First-principles data

formula	symmetry	case	experimental value	functional	remark	result
Fe4Pt4Ni	I4/mmm	at 16 GPa	-	DFT-HSE06	-	electronic DOS in a window of about ±0.2 eV centered on the Fermi energy 0.388 states/eV per atom; spin polarization near the Fermi level -39.90 %; largest local magnetic moment (spin contribution) 3.390 Bohr magnetons
Ge4SiC3	R3m	-	-	BEEF-vdW	-	electronic DOS in a window of about ±0.2 eV centered on the Fermi energy 0.256 states/eV per atom
GePtS2Te2	P-3m1	-	-	vdW-DF-C09	-	electronic DOS in a window of about ±0.2 eV centered on the Fermi energy 0.597 states/eV per atom
YSc2Pd3	P4/mmm	at p = 5 GPa	-	rev-vdW-DF2	-	electronic DOS in a window of about ±0.2 eV centered on the Fermi energy 0.678 states/eV per atom
NpCuAsO	P4/nmm	-	-	DFT-PBEsol	-	electronic DOS in a window of about ±0.2 eV centered on the Fermi energy 1.470 states/eV per atom; spin polarization near the Fermi level 93.91 %; largest local magnetic moment (spin contribution) 3.273 Bohr magnetons
Ta3W2Nb3	Imm2	at p = 8 GPa	-	MVS	-	electronic DOS in a window of about ±0.2 eV centered on the Fermi energy 0.964 states/eV per atom
Li8Sn	I4/mmm	-	-	DFT-PBEsol	-	electronic DOS in a window of about ±0.2 eV centered on the Fermi energy 0.359 states/eV per atom; single-crystal elastic constant C11 42.36 GPa; single-crystal elastic constant C12 1.73 GPa; single-crystal elastic constant C13 7.91 GPa; single-crystal elastic constant C33 50.93 GPa; single-crystal elastic constant C44 12.74 GPa
permingeatite (Cu3SbSe4)	-	-2.25% (110) biaxial strain, out-of-plane dimension fixed	-	DFT-r2SCAN	-	electronic DOS in a window of about ±0.2 eV centered on the Fermi energy 0.220 states/eV per atom; E_strained − E_unstrained 11.55 meV atom⁻¹; average in-plane normal stress (+ tensile, − compressive) -3.690 GPa
La2Cu4P3	I-4m2	-	-	DFT-PBEsol	-	electronic DOS in a window of about ±0.2 eV centered on the Fermi energy 0.540 states/eV per atom
FeSi	Pm-3m	+0.5% biaxial strain in the (111) plane	-	DFT-PBEsol	doubtful: the k-mesh, or the interpolation on it, may be too coarse	electronic DOS in a window of about ±0.2 eV centered on the Fermi energy 0.351 states/eV per atom; Fermi-surface average of vF 1.641 10⁵ m/s
MoIr3Al2	P4/mmm	-	-	HSEsol	-	electronic DOS in a window of about ±0.2 eV centered on the Fermi energy 0.130 states/eV per atom
RuAgCo	Pmm2	-	-	TPSS	-	electronic DOS in a window of about ±0.2 eV centered on the Fermi energy 1.117 states/eV per atom; spin polarization near the Fermi level -46.69 %; largest local magnetic moment (spin contribution) 1.872 Bohr magnetons
InBi	Fm-3m	-	-	DFT-PBEsol	-	electronic DOS in a window of about ±0.2 eV centered on the Fermi energy 0.627 states/eV per atom; Fermi-surface average of vF 11.17 10⁵ m/s; G_Hill 10.31 GPa; Young's modulus E in the Hill approximation 28.98 GPa; single-crystal elastic constant C11 111.5 GPa; single-crystal elastic constant C12 20.27 GPa
Hf2ZrCo	Cmc21	-1.6% uniaxial strain along [100]	-	r²SCAN+rVV10	-	electronic DOS in a window of about ±0.2 eV centered on the Fermi energy 1.139 states/eV per atom
PtPd2Tl	P4/mmm	-0.8% equibiaxial strain in (001)	-	DFT-r2SCAN	-	electronic DOS in a window of about ±0.2 eV centered on the Fermi energy 0.855 states/eV per atom; Fermi-surface average of vF 3.494 10⁵ m/s; E_strained − E_unstrained 0.944 meV atom⁻¹; average in-plane normal stress (+ tensile, − compressive) -0.961 GPa
La2PdP2	P63/mmc	at p = 1.5 GPa	-	WC	-	electronic DOS in a window of about ±0.2 eV centered on the Fermi energy 0.283 states/eV per atom
CePt4In	F-43m	+1% biaxial strain in the (001) plane	-	r²SCAN+SOC	-	electronic DOS in a window of about ±0.2 eV centered on the Fermi energy 0.865 states/eV per atom
Ti2Rh	I4/mmm	-1.5% [001] uniaxial strain	-	BLYP	-	electronic DOS in a window of about ±0.2 eV centered on the Fermi energy 0.534 states/eV per atom; Fermi-surface average of vF 3.822 10⁵ m/s
Zr2Ir3CuSi4	P-4m2	-	-	DFT-HSE06	-	electronic DOS in a window of about ±0.2 eV centered on the Fermi energy 0.326 states/eV per atom; G_Hill 50.70 GPa; Young's modulus E in the Hill approximation 140.6 GPa; single-crystal elastic constant C11 261.3 GPa; single-crystal elastic constant C12 149.7 GPa; single-crystal elastic constant C13 194.8 GPa
Mn3Si (trimanganese silicide)	Pm-3n	-	Mn3Si (Heusler type, Fm-3m): ordered moment 0.2 μB (for Mn, Mn II site, approximate)	PBEsol+SOC	-	electronic DOS in a window of about ±0.2 eV centered on the Fermi energy 1.408 states/eV per atom; largest local magnetic moment (spin contribution) 0.575 Bohr magnetons; largest magnitude of the atomic orbital moment μL 0.010 Bohr magnetons
CuAlSe2	Pmn21	-	-	SG4	-	electronic DOS in a window of about ±0.2 eV centered on the Fermi energy 0.022 states/eV per atom
ScSbS	P4/nmm	on the lattice of ScAsS	-	optPBE-vdW	doubtful: the k-mesh, or the interpolation on it, may be too coarse	electronic DOS in a window of about ±0.2 eV centered on the Fermi energy 0.092 states/eV per atom
HfFeAl5	P4/mmm	-3.6% equibiaxial strain in (110)	-	DFT-HSE06	doubtful: the average over energy may be far from the value at the Fermi level itself, and can even change the other way	electronic DOS in a window of about ±0.2 eV centered on the Fermi energy 0.264 states/eV per atom
NiAuAgIn2	P3m1	-	-	WC	-	electronic DOS in a window of about ±0.2 eV centered on the Fermi energy 0.484 states/eV per atom